Relaxed structures from a DFT study of the aqueous equilibrium [Sn(CH3N5)(OH)(H2O)2]⁺ + CH2N5⁻ ⇌ [Sn(CH2N5)(CH3N5)(OH)] + 2 H2O; ligand, in any protonation state: 5-aminotetrazolate

They can include metastable forms and fragments. Learned potentials proposed many of the starting structures.

A dissolved species (2 C, 6 H, 10 N, 1 O and 1 Sn atoms, singlet), relaxed in B3LYP-D4 in a continuum of water:
20
pbc="F F F"
Sn -2.237 0.497 0.701
N 1.094 -1.042 1.288
C 0.781 0.049 2.043
N -0.386 0.725 1.963
N -0.279 1.768 2.823
N 0.884 1.713 3.38
N 1.586 0.652 2.925
H 1.863 -1.607 1.634
H 0.292 -1.565 0.932
N -0.294 -1.202 -2.031
C -0.123 0.111 -1.921
N -0.726 0.925 -1.034
N -0.298 2.185 -1.277
N 0.523 2.196 -2.251
N 0.654 0.917 -2.676
H -0.802 -1.653 -1.256
H 0.306 -1.741 -2.648
O -1.673 -1.505 0.386
H 1.27 0.675 -3.453
H -2.435 -2.098 0.472

A dissolved species (2 C, 8 H, 10 N, 2 O and 1 Sn atoms, singlet), relaxed in B3LYP-D4 in a continuum of water:
23
pbc="F F F"
Sn -0.908 0.182 -2.002
N 3.955 -0.011 0.815
C 2.843 -0.438 0.144
N 1.856 0.36 -0.285
N 1.033 -0.476 -0.931
N 1.484 -1.699 -0.903
N 2.628 -1.719 -0.232
H 4.444 -0.726 1.349
H 3.864 0.876 1.303
N -2.348 1.931 1.047
C -2.466 0.577 0.973
N -1.967 -0.196 -0.016
N -2.366 -1.462 0.27
N -3.054 -1.443 1.361
N -3.143 -0.189 1.84
H -1.551 2.335 0.554
H -2.546 2.336 1.958
O -0.032 2.214 -0.753
O -1.03 -2.3 -1.93
H 0.84 1.86 -0.432
H 0.173 2.936 -1.369
H -1.588 -2.403 -1.118
H -0.121 -2.546 -1.643

A dissolved species (2 C, 8 H, 10 N, 2 O and 1 Sn atoms, singlet), relaxed in B3LYP-D4 in a continuum of water:
23
pbc="F F F"
Sn 1.357 1.449 -1.128
N -3.792 0.745 1.026
C -2.636 0.439 0.353
N -1.563 1.234 0.283
N -0.721 0.56 -0.518
N -1.244 -0.566 -0.913
N -2.459 -0.681 -0.38
H -3.692 1.418 1.782
H -4.37 -0.055 1.273
N 1.493 -1.515 1.196
C 1.722 -1.848 -0.087
N 1.809 -0.935 -1.102
N 1.982 -1.603 -2.221
N 2.001 -2.852 -1.88
N 1.851 -3.087 -0.579
H 1.656 -0.526 1.427
H 1.672 -2.219 1.906
O 2.017 1.23 0.848
O 0.009 3.446 0.119
H 2.134 -3.6 -2.566
H 1.861 2.041 1.356
H -0.756 2.854 0.342
H -0.333 4.071 -0.539

A dissolved species (2 C, 6 H, 10 N, 1 O and 1 Sn atoms, singlet), relaxed in B3LYP-D4 in a continuum of water:
20
pbc="F F F"
Sn -1.987 0.284 1.17
N 0.417 1.258 -1.749
C -0.707 0.507 -1.98
N -1.632 0.186 -1.052
N -2.532 -0.613 -1.68
N -2.155 -0.762 -2.906
N -1.018 -0.074 -3.141
H 0.891 1.562 -2.596
H 0.301 2.012 -1.074
N 1.715 -0.022 0.794
C 1.048 -1.126 1.307
N -0.296 -1.216 1.374
N -0.563 -2.391 1.983
N 0.563 -2.963 2.269
N 1.599 -2.202 1.859
H 2.724 -0.083 0.932
H 1.504 0.162 -0.196
O -0.248 1.795 1.303
H 0.646 1.339 1.279
H -0.271 2.346 2.105

A dissolved species with 12 outer waters (2 C, 30 H, 10 N, 13 O and 1 Sn atoms, singlet), relaxed in B3LYP-D4 in a continuum of water:
56
pbc="F F F"
Sn -4.205 -0.781 -1.953
N -2.44 -2.967 0.593
C -2.267 -1.63 0.691
N -2.919 -0.704 -0.046
N -2.5 0.496 0.407
N -1.652 0.315 1.355
N -1.463 -1.003 1.567
H -1.723 -3.55 1.014
H -2.843 -3.287 -0.293
N -0.775 -2.125 -2.498
C -0.977 -0.854 -2.837
N -2.158 -0.206 -2.898
N -1.905 1.058 -3.314
N -0.654 1.215 -3.506
N -0.045 0.044 -3.216
H -1.606 -2.665 -2.238
H 0.171 -2.418 -2.22
O -3.541 -2.768 -2.022
H 0.988 -0.093 -3.341
H -4.104 -3.323 -2.583
O 2.65 -0.42 -3.442
H 3.122 0.374 -3.074
H 3.032 -0.588 -4.317
O 1.963 -2.424 -1.574
H 2.31 -1.765 -2.211
H 1.794 -1.912 -0.75
O 3.67 1.733 -2.185
H 2.883 1.78 -1.584
H 3.642 2.548 -2.708
O 0.808 0.292 4.687
H 0.416 1.004 4.136
H 0.216 -0.487 4.549
O 2.595 2.309 1.948
H 2.844 1.427 2.3
H 2.363 2.13 1.009
O -0.361 3.51 0.049
H -1.299 3.401 -0.237
H -0.382 3.351 1.011
O 2.791 -0.296 2.936
H 2.126 -0.147 3.661
H 3.516 -0.806 3.327
O 1.326 -0.901 0.667
H 0.434 -1.081 1.025
H 1.896 -0.771 1.46
O -0.097 2.239 2.791
H 0.833 2.245 2.465
H -0.58 1.567 2.255
O 1.529 1.599 -0.543
H 0.755 2.194 -0.402
H 1.314 0.719 -0.156
O -0.774 -1.902 4.109
H -0.204 -2.681 4.021
H -0.986 -1.633 3.176
O -2.991 3.02 -0.675
H -3.606 3.502 -0.103
H -2.928 2.112 -0.282

A dissolved species with 12 outer waters (2 C, 32 H, 10 N, 14 O and 1 Sn atoms, singlet), relaxed in B3LYP-D4 in a continuum of water:
59
pbc="F F F"
Sn -0.73 0.761 -2.652
N 4.284 -0.932 -0.514
C 3.07 -1.017 -1.141
N 2.249 0.024 -1.334
N 1.206 -0.498 -1.982
N 1.381 -1.769 -2.203
N 2.551 -2.137 -1.685
H 4.671 -1.821 -0.209
H 4.337 -0.201 0.196
N -2.757 1.617 0.396
C -2.683 0.292 0.071
N -1.989 -0.225 -0.965
N -2.242 -1.551 -0.952
N -3.038 -1.811 0.03
N -3.341 -0.689 0.702
H -1.888 2.13 0.234
H -3.18 1.8 1.303
O -0.151 1.966 -0.772
O -1.09 -1.889 -3.456
H 0.261 1.484 0.009
H 0.338 2.82 -0.902
H -1.632 -2.112 -2.667
H -0.186 -2.169 -3.187
O -1.198 -3.117 3.021
H -1.876 -3.61 2.504
H -0.592 -2.762 2.334
O 0.776 0.697 1.357
H 0.18 0.895 2.124
H 0.677 -0.269 1.193
O -3.139 -4.267 1.357
H -3.212 -3.433 0.826
H -4.004 -4.373 1.781
O 1.25 4.227 -1.169
H 2.1 3.702 -1.097
H 1.234 4.81 -0.395
O 3.45 1.366 1.57
H 2.492 1.123 1.572
H 3.624 1.73 2.451
O -2.885 2.618 -2.431
H -3.137 2.551 -1.492
H -2.284 3.399 -2.489
O -0.921 1.23 3.42
H -0.48 1.254 4.282
H -1.568 0.477 3.481
O 3.33 2.565 -0.959
H 3.514 2.401 -0.009
H 2.875 1.719 -1.208
O -2.703 -0.833 3.468
H -2.153 -1.652 3.402
H -3.095 -0.757 2.568
O 0.383 -2.025 0.953
H -0.149 -2.15 0.15
H 1.204 -2.512 0.783
O 3.389 -4.787 -1.543
H 3.081 -3.843 -1.585
H 2.929 -5.163 -0.777
O -1.027 4.633 -2.809
H -1.297 5.553 -2.671
H -0.207 4.527 -2.28

A dissolved species with 12 outer waters (2 C, 34 H, 10 N, 15 O and 1 Sn atoms, singlet), relaxed in B3LYP-D4 in a continuum of water:
62
pbc="F F F"
Sn -0.209 0.482 -2.925
N 2.864 -0.846 1.758
C 2.332 -0.975 0.513
N 1.579 -0.054 -0.111
N 1.328 -0.592 -1.313
N 1.882 -1.755 -1.426
N 2.524 -2.047 -0.29
H 3.145 -1.715 2.218
H 2.411 -0.164 2.362
N -2.447 1.883 -0.239
C -2.318 0.521 -0.283
N -1.602 -0.154 -1.205
N -1.77 -1.461 -0.924
N -2.552 -1.569 0.097
N -2.922 -0.351 0.531
H -1.57 2.374 -0.431
H -2.917 2.231 0.597
O 0.306 2.205 -1.222
O -0.924 -1.944 -3.498
H 0.934 1.772 -0.606
H 0.78 2.961 -1.651
H -1.236 -2.227 -2.611
H -0.099 -2.464 -3.673
O -2.371 2.073 -3.192
H -2.735 2.215 -2.297
H -1.957 2.94 -3.437
O 3.595 -3.693 2.779
H 4.131 -3.748 1.958
H 2.698 -3.926 2.465
O -1.286 -3.01 2.266
H -1.788 -2.684 1.49
H -0.445 -3.366 1.899
O -1.053 -0.616 3.675
H -1.962 -0.241 3.579
H -1.089 -1.478 3.197
O -0.636 3.703 2.175
H -0.51 4.02 1.267
H -0.262 2.781 2.175
O -3.571 0.433 3.127
H -3.462 0.098 2.201
H -3.491 1.408 3.021
O 0.377 1.205 2.244
H -0.145 0.515 2.73
H 0.563 0.831 1.361
O 4.769 -3.654 0.207
H 3.962 -3.154 -0.077
H 4.7 -4.515 -0.233
O 1.136 -4.068 1.337
H 1.575 -3.524 0.649
H 1.03 -4.944 0.935
O 1.388 4.265 -2.608
H 1.692 5.056 -2.134
H 2.129 4.014 -3.184
O -3.282 3.136 2.494
H -3.749 3.855 2.944
H -2.334 3.422 2.435
O -1.136 4.434 -3.811
H -0.222 4.413 -3.45
H -1.03 4.583 -4.762
O 1.474 -3.243 -3.731
H 1.748 -2.742 -2.918
H 2.032 -2.899 -4.445
